Simulation summary

amorphous 2:1:3 indium-gallium-zinc oxide, Zn atom (bonded to 5 O; 2.49 Å from the defect) at interstitial H (charge +1; as a hydroxyl; nearest metals In at 2.3 Å, Zn at 2.5 Å, In at 2.6 Å, Zn at 3.0 Å and In at 3.1 Å) by r2SCAN (remark: such values missed their lab check; a learned potential made the glass) => ⁶⁷Zn NQCC (C_Q) -17.1 MHz, EFG asymmetry parameter η 0.73
amorphous In-Zn oxide (In:Zn = 1:3), Zn atom (bonded to 4 O; 2.28 Å from the defect) at interstitial H (charge -1; as a hydroxyl; nearest metals Zn at 2.3 Å, Zn at 2.4 Å, Zn at 2.5 Å, Zn at 2.7 Å and Zn at 2.9 Å) by LAK on r2SCAN geometries (remark: such values missed their lab check; a learned potential made the glass; it may ionize in a larger cell; metals trap two of the electrons, and in HSE06 such forms are almost never as stable as charge +1; includes a lasting rearrangement of the glass) => ⁶⁷Zn NQCC (C_Q) -17.3 MHz
amorphous In-Ga-Zn oxide (In:Ga:Zn = 1:3:6), Zn atom (neighbours O at 1.96, 1.98, 2.01 and 2.05 Å; nearest metal Zn at 3.05 Å; 2.05 Å from the defect) at an O vacancy (charge +2; the missing O was bonded to 1 Ga and 3 Zn; nearest metals Zn at 2.1 Å, Zn at 2.4 Å, Ga at 2.5 Å, Ga at 2.9 Å and Zn at 3.2 Å) by HSE06 on r2SCAN geometries (remark: such values missed their lab check; a learned potential made the glass; the structure isn't a minimum in HSE06; includes a lasting rearrangement of the glass; the sign means little, as η is near 1) => ⁶⁷Zn NQCC (C_Q) -13.1 MHz, EFG asymmetry parameter η 0.99
glassy InGaZnO4, Zn atom (bonded to 4 O; 2.44 Å from the defect) at interstitial H (charge -1; as a hydroxyl; nearest metals Zn at 2.3 Å, In at 2.4 Å, Zn at 2.4 Å, Zn at 2.5 Å and Zn at 2.8 Å) by LAK on r2SCAN geometries (remark: such values missed their lab check; a learned potential made the glass; it may ionize in a larger cell; metals trap two of the electrons, and in HSE06 such forms are almost never as stable as charge +1; includes a lasting rearrangement of the glass) => ⁶⁷Zn NQCC (C_Q) 23.6 MHz
amorphous 3:1:2 indium-gallium-zinc oxide, Zn atom (bonded to 6 O at 2.05 to 2.42 Å), pristine structure from quench run 6 by r2SCAN with semicore states (remark: such values missed their lab check; a learned potential made the glass) => ⁶⁷Zn NQCC (C_Q) 12.7 MHz
amorphous 1:3:2 indium-gallium-zinc oxide, Zn atom (bonded to 4 O; 2.55 Å from the defect) at interstitial H (charge +1; as a hydroxyl; nearest metals Zn at 2.2 Å, Zn at 2.4 Å, Ga at 2.4 Å, Zn at 2.5 Å and Zn at 2.5 Å) by HSE06 on r2SCAN geometries (remark: such values missed their lab check; a learned potential made the glass) => ⁶⁷Zn NQCC (C_Q) 34.4 MHz
amorphous In-Ga-Zn oxide (In:Ga:Zn = 1:1:2), Zn atom (bonded to 4 O; 3.98 Å from the defect) at an O vacancy holding one H (charge +1; as H on metal; the missing O was bonded to 1 In, 1 Ga and 2 Zn; nearest metals Zn at 2.0 Å, Zn at 2.0 Å, In at 2.2 Å, Ga at 2.5 Å and Zn at 3.4 Å) by HSE06 on r2SCAN geometries (remark: such values missed their lab check; a learned potential made the glass) => ⁶⁷Zn NQCC (C_Q) 24.7 MHz
amorphous oxide of Ga and Zn in the atomic ratio 1:2, Zn atom (bonded to 4 O; 2.97 Å from the defect) at an O vacancy (charge +2; the missing O was bonded to 4 Zn; nearest metals Zn at 2.2 Å, Zn at 2.6 Å, Zn at 3.0 Å, Ga at 3.1 Å and Zn at 3.2 Å) by LAK on r2SCAN geometries (remark: such values missed their lab check; a learned potential made the glass) => ⁶⁷Zn NQCC (C_Q) 38.9 MHz
amorphous oxide of In and Zn in the atomic ratio 1:2, Zn atom (bonded to 4 O; 3.82 Å from the defect) at interstitial H (charge -1; as a hydroxyl; nearest metals Zn at 2.3 Å, Zn at 2.4 Å, Zn at 2.5 Å, In at 2.8 Å and Zn at 3.0 Å) by LAK on r2SCAN geometries (remark: such values missed their lab check; a learned potential made the glass; metals trap two of the electrons, and in HSE06 such forms are almost never as stable as charge +1) => ⁶⁷Zn NQCC (C_Q) -11.4 MHz
amorphous 1:4:1 indium-gallium-zinc oxide, Zn atom (bonded to 5 O at 1.99 to 2.32 Å), pristine structure from quench run 1 by LAK on r2SCAN geometries (remark: such values missed their lab check; a learned potential made the glass) => ⁶⁷Zn NQCC (C_Q) -12.1 MHz
amorphous 2:1:2 indium-gallium-zinc oxide, Zn atom (bonded to 4 O; 2.96 Å from the defect) at an O vacancy holding two H (charge +2; as one H on metal and a hydroxyl; the missing O was bonded to 2 In and 2 Zn; nearest metals In at 2.2 Å, In at 2.6 Å, Zn at 2.7 Å, Zn at 3.0 Å and In at 3.8 Å) by r2SCAN (remark: such values missed their lab check; a learned potential made the glass; the structure isn't a minimum in HSE06) => ⁶⁷Zn NQCC (C_Q) 25.7 MHz, EFG asymmetry parameter η 0.84
amorphous 1:1:4 indium-gallium-zinc oxide, Zn atom (bonded to 4 O; 3.60 Å from the defect) at an O vacancy (charge +2; the missing O was bonded to 2 Ga and 1 Zn; nearest metals Zn at 2.6 Å, Ga at 3.0 Å, Zn at 3.1 Å, Ga at 3.1 Å and In at 3.1 Å) by HSE06 on r2SCAN geometries (remark: such values missed their lab check; a learned potential made the glass; includes a lasting rearrangement of the glass) => ⁶⁷Zn NQCC (C_Q) 13.7 MHz